Calculated properties

* the gas-phase reaction HfCpCl3 + cyclo[OSiH2OSiH2OSiH2OSiH2] → Hf(OSiH2OSiH2OSiH2OSiH2(cyclo[CHCHCHCHCH]))Cl3, second reactant: a molecular model of a siloxane ring of four Si; surface modeled: silica: ωB97X-D3(BJ) Hf-C distance (reacting bond in the first reactant) 2.47 Å, Hf-C Mayer bond order (reacting bond in the first reactant) 1.82, Hirshfeld charge on the Hf in the first reactant 0.56 e, Si-O distance (reacting bond in the second reactant) 1.63 Å, Si-O Mayer bond order (reacting bond in the second reactant) 1.12, Hirshfeld charge on the Si at the reaction site in the second reactant 0.5 e
* the gas-phase dissociative electron attachment e⁻ + InH2(OH2) → InH2⁻ + H2O: CCSD(T)//ωB97X-D3(BJ) (remark: not checked against measurements) thermochemical threshold energy at 0 K -1.07 eV
* gas-phase reaction MoOF4 + SiH3NHSiH3 → MoO(N(SiH3)2)F3 + HF, second reactant: a molecular model of an imide bridge; surface modeled: silicon nitride: PBE0-D3(BJ)//ωB97X-D3(BJ) (remark: not checked against measurements) reaction enthalpy at 298 K 24.1 kJ/mol
* Hf₀.₅Zr₀.₅O₂:Mg (Pca2₁, 3.12% cation-site substitution, 1.56% of O sites vacant for charge balance), epitaxial constraint: polar phase (111), biaxial strain -2%, orientation of lowest energy for this phase, 1 SQS, Zr₁₆Hf₁₅MgO₆₃: r2SCAN+rVV10 effective coordination number of O 3.4, mean bond length of O 2.121 Å
* the reaction AlCl2F* → AlClF* + Cl* on Al-terminated Al3Ti(110): rev-vdW-DF2 (remark: this method missed its lab check) activation barrier from the adsorbed reactant 0.30 eV, energy of the transition state relative to the gas-phase reactant -1.83 eV
* [Co(NO₃)₂(H₂O)₃] in water, octahedral, quartet, ligand bound by 3 O; ligand, in any protonation state: nitrate: B3LYP-D4/C-PCM with 12 explicit outer waters mean bond length from Co to the ligand's O 2.186 Å, mean bond length from Co to water 2.084 Å, number of hydrogen bonds donated to the outer waters 6, number of hydrogen bonds accepted from the outer waters 6
* isolated neutral La–Au atom pair, pair energy minus the sum of the isolated-atom energies, lowest state found: scalar-relativistic LDA (remark: not checked against measurements) interaction energy (0.9 Å apart) 545.1 eV, interaction energy (1 Å apart) 336.3 eV, interaction energy (1.1 Å apart) 208.4 eV, interaction energy (1.2 Å apart) 130.2 eV, interaction energy (1.3 Å apart) 81.70 eV, interaction energy (1.4 Å apart) 51.13 eV
* amorphous SiO₂ with a surface OH density of 4.1 nm⁻², C atom (in CH3; bonded to 3 H, and to O of the surface) of reacted CH2 (turned into CH3 (with H from the slab, on O)), 0.69 nm⁻² coverage: r2SCAN ΔSCF on r2SCAN+rVV10 geometries (remark: not checked against measurements; one small patch, and a learned potential made the glass; the surface is metastable, as it has a lower form; other products may be lower) core-level C 1s binding-energy shift (relative to C bonded to 4 H in gaseous CH4) 1.62 eV, initial-state part of the C 1s shift (relative to C bonded to 4 H in gaseous CH4) 2.66 eV, final-state (screening) part of the C 1s shift (relative to C bonded to 4 H in gaseous CH4) -1.04 eV
* CH₃O adlayer on the Si-terminated NbSi₂ (101̄2) facet, simulation cell of 1.53 nm² in the surface plane: optB88-vdW//rev-vdW-DF2 (remark: not checked against measurements) mean formation energy per adsorbate (0.7 per nm², against CH4(g), H2O(g) and H2(g)) -0.37 eV, mean formation energy per adsorbate (2.6 per nm², against CH4(g), H2O(g) and H2(g)) -0.29 eV, mean formation energy per adsorbate (3.9 per nm², against CH4(g), H2O(g) and H2(g)) -0.22 eV
* clean (0001) facet of Ru, reaction [I]* + Hf(NMe2)4 → NMe2* + [I]Hf(NMe2)3 (Hf(NMe2)4 = tetrakis(dimethylamido)hafnium) at a full inhibitor layer of iodoethane (bound by EtI → C2H4* + I* + ½ H2; 2.5 per nm²), lateral cell area: 1.57 nm²: r2SCAN+rVV10 (remark: not checked against measurements) reaction energy (from the separated reactants to the adsorbed products) 0.25 eV, reaction energy (from the separated reactants to the separated products) 1.62 eV
* Ge dangling bond backed by two Si and one Ge near the interface of SiO₂ on relaxed Si₀.₂₅Ge₀.₇₅(001), 1.4 Å from interface 1 on the Si₀.₂₅Ge₀.₇₅ side: HSE06 (remark: one site in one model) net spin moment (charge state -1) 0.00 μB, length of the Ge atom's shortest bond, to Si (charge state -1) 2.417 Å, intrinsic atomic orbital (IAO) charge of the Ge atom (charge state -1) -0.23 e
* clean (110) facet of W, reaction HfCp2Cl2 → C10H9Cl2Hf* + H* (by C-H scission; HfCp2Cl2 = dichlorobis(cyclopentadienyl)hafnium) at a full inhibitor layer of butanethiol (bound by BuSH → C4H9* + S* + ½ H2; 2.7 per nm²), supercell area 1.48 nm², p_gas = 10 Pa: transition-state theory on r2SCAN+rVV10 (remark: not checked against measurements; assumes that the H is carried off; the inhibitors move aside, over an unknown barrier; with estimated vibrations) log10 of the net rate per site in s⁻¹, ignoring competing reactions (150 °C) -12.3, log10 of the net rate per site in s⁻¹, ignoring competing reactions (250 °C) -10.3, log10 of the net rate per site in s⁻¹, ignoring competing reactions (350 °C) -9.0
* an isolated pair of neutral Ar and As atoms, lowest electronic state found, relative to the separate atoms: scalar-relativistic ωB97M-V (remark: not checked against measurements) interaction energy (0.5 Å apart) 1156.2 eV, interaction energy (0.6 Å apart) 633.4 eV, interaction energy (0.7 Å apart) 378.7 eV, interaction energy (0.8 Å apart) 243.5 eV, interaction energy (0.9 Å apart) 162.5 eV, interaction energy (1 Å apart) 109.6 eV
* Ta (Im-3m), free-standing 0.7 nm thick (110) film, 3 atomic layers, 300 K, current along [001]: r2SCAN (remark: not checked against measurements) ballistic conductance per width 16.6 G₀/nm, ballistic conductance per cross-sectional area 1.83 ×10¹⁵ S/m², ratio to the bulk's ballistic conductance per area 1.04, ratio to the bulk's conductivity (at the same constant relaxation time) 0.998
* gallium zinc oxide (amorphous, 1 Ga per 1 Zn), O atom (bonded to 2 Ga and 1 Zn; 2.93 Å from the defect) at interstitial H (charge -1; as H on metal; nearest metals Ga at 1.6 Å, Zn at 2.4 Å, Ga at 3.0 Å, Ga at 3.2 Å and Zn at 3.3 Å): r2SCAN (remark: such values missed their lab check; a learned potential made the glass; usually not the lowest form at this charge) quadrupole coupling C_Q of ¹⁷O 5.01 MHz, field-gradient asymmetry η 0.46
* gas-phase oxidative addition of NH₃ to Ru(C₆H₆) to form RuH(C₆H₆)(NH₂): ωB97M-V//ωB97X-D3(BJ) (ωB97X-V for some structures) (remark: this method missed its lab check on activation energies) activation enthalpy at 298 K (from separated reactants, triplet path) 19.4 kJ/mol